Computed values

the reaction 4 Co(s) + Si2H6(g) → 2 Co2Si(s) + 3 H2(g) by optB88-vdW//rev-vdW-DF2 (remark: not checked against measurements) → ZPE-uncorrected reaction energy (electronic energies only) -2.74 eV, reaction Gibbs energy at 200 °C with all gaseous species at partial pressures of 1 bar -3.68 eV, reaction Gibbs energy at 300 °C with all gaseous species at partial pressures of 1 bar -3.85 eV, reaction Gibbs energy at 400 °C with all gaseous species at partial pressures of 1 bar -4.03 eV
Cu (Fm-3m, #225), Pt impurity on the (111) surface, stepped (557) surface, no reconstruction, close-packed A steps separated by 12.4 Å terraces, one step-edge Cu replaced by Pt every 7.6 Å along the edge by DFT (PBEsol) → height h above the ideal (unrelaxed) step edge -0.06 Å, lateral distance from the unrelaxed step edge (positive towards the lower terrace) -0.06 Å, nearest Pt–Cu separation 2.52 Å
baddeleyite (ZrO2), substitutional Ti impurity at the Zr site, total spin moment of 2 μB in the +2 charge state and 1 μB in the +1 charge state by DD-r²SCAN (remark: the same atoms are lower as another defect) → generalized coordinate change ΔQ, charge states +2/+1 2.66 amu^½ Å, peak atomic displacement for the +2/+1 charge-state pair 0.16 Å
rutile GeO2 (P4_2/mnm, #136), substitutional N impurity at the O site paired with a substitutional Al impurity at the Ge site, charge +1, spin 1/2, about C1 symmetry, nucleus: O with 1 N at 1.42 Å, 1 Al at 1.97 Å and 1 Ge at 2.03 Å, 1.42 Å from the atom with the most spin by r²SCAN on HSE06 geometries (remark: this charge is never the stable one) → e²qQ/h for ¹⁷O -12.6 MHz, atomic spin population (Voronoi partitioning) 0.069 electrons
Si-site vacancy close to the SiO2/4H-SiC interface, model 3 with SiO2 on both polar faces, 4H-SiC(0001) Si face against SiO2, interface 1, 5.8 Å into the 4H-SiC, 4 C nearest neighbours by HISS (remark: one site in one model; the defect moves or rebonds away from this site; the same calculation in HSE06 missed its lab check) → Hubbard U of the defect level, U_eff, with q = -1 as the middle charge state 0.62 eV
amorphous Al2O3 with 7.2 OH per nm², Zn atom (in C2H5Zn; bonded to C, and to 2 O of the surface) of the adsorbed product of the step O-H* + ZnEt2 → O-ZnEt* + C2H6, coverage 0.90 per nm² by r²SCAN ΔSCF on r²SCAN+rVV10 geometries (remark: not checked against measurements; one small patch, and a learned potential made the glass; the surface is metastable, as it has a lower form; the product may have lower forms) → ΔE_B(Zn 2p3/2) relative to Zn bonded to 2 C in gas-phase DEZ -0.74 eV, initial-state part of the Zn 2p3/2 shift (relative to Zn bonded to 2 C in gaseous ZnEt2) -0.16 eV, final-state (screening) part of the Zn 2p3/2 shift (relative to Zn bonded to 2 C in gaseous ZnEt2) -0.58 eV
additional ruthenium atom in the amorphous ZrSiO4 matrix, energetically preferred site of each cell, arithmetic mean over cells by DFT (r2SCAN) (remark: not checked against measurements; a learned potential made the glass) → (4+/3+) charge transition level above the VBM 0.77 eV, (3+/2+) charge transition level above the VBM 1.64 eV, (2+/+) charge transition level above the VBM 2.05 eV, (+/0) charge transition level above the VBM 2.83 eV, (0/−) charge transition level above the VBM 3.61 eV
initially bare cubic TaN(100), then modified (added O: 5.2 per nm²), recoil ejection of N from the surface, 10.39 eV N recoil perpendicular to and away from the surface, site 0.81 Å below the outermost atom, 3 N–Ta surface bonds, cell area 0.77 nm², 0 K, one run by r²SCAN molecular dynamics → upward displacement of the N atom at 4.62 fs 0.54 Å, upward displacement of the N atom at 9.91 fs 1.07 Å, upward displacement of the N atom at 15.34 fs 1.50 Å, upward displacement of the N atom at 23.05 fs 2.01 Å, upward displacement of the N atom at 33.39 fs 2.57 Å, upward displacement of the N atom at 43.34 fs 3.00 Å
interstitial Au in OSG (SiCOH) (a quarter of bridging linkages CH2), energetically preferred site of each cell, arithmetic mean over cells by PBEsol on r²SCAN geometries (remark: not checked against measurements; the glass is a bond-switching model; inside a band) → (3+/+) charge transition level above the VBM -0.49 eV
non-crystalline SiO2 carrying 4.1 OH per nm² of surface, O atom (in C3H7O2V; bonded to V) of the adsorbed product of the step O-H* + O-VO(OiPr)2* → (O)2VO(OiPr)* + iPrOH (earlier: VO(OiPr)3 binds at O-H and loses OiPr as iPrOH), adsorbed at an areal density of 0.69/nm² by r²SCAN on r²SCAN+rVV10 geometries (remark: one small patch, and a learned potential made the glass; the surface is metastable, as it has a lower form; the product may have lower forms) → Bader atomic charge q(O) in the electronic ground state -0.72 e, final-state partial charge on O from Bader analysis, including the charge of the core hole -0.46 e, adsorbate's uptake of Bader electrons in response to core ionisation (overstates the charge transfer) 0.40
hexagonal La2O3 (P-3m1, #164), substitutional Si impurity at the La site paired with a substitutional Al impurity at the La site, charge state -1, C1 symmetry by PBEsol at r²SCAN's lattice (remark: the structure may be metastable in r2SCAN) → average distance between the defect Si atom and 2 neighboring O atoms 1.733 Å, average distance between the defect Al atom and 4 neighboring O atoms 1.806 Å
diamond cubic Si (Fd-3m, #227), Ag at a substitutional site, charge +1, spin 1, about Cs symmetry, nucleus: Si with 3 Si at 2.33 to 2.35 Å and 1 Ag at 2.49 Å, with the most spin by DD-PBE0 on HSE06 geometries (remark: the ground state is unsure) → atomic spin population (Voronoi partitioning) 0.287 electrons